Computed values

We ran transition-state theory on rev-vdW-DF2//r2SCAN+rVV10 on bis(cyclopentadienyl)cobalt adsorbed on a full inhibitor layer of (dimethylamino)trimethylsilane (bound by SiMe3(NMe2) + H* → SiC3H9* + C2H7N; 2.8 per nm²) on amorphous SiO$_{2}$ with 4.1×10¹⁴ OH/cm² (slab cell with a surface area of 1.45 nm²) (remark: not checked against measurements; one patch of a glass that a learned potential made; the slab has a lower form; with estimated vibrations) and found that its Arrhenius activation energy of molecular desorption (250 °C) is 0.33 eV, its log10 of the rate constant of molecular desorption in s⁻¹ (150 °C) is 12.2 and its log10 of the rate constant of molecular desorption in s⁻¹ (250 °C) is 13.0.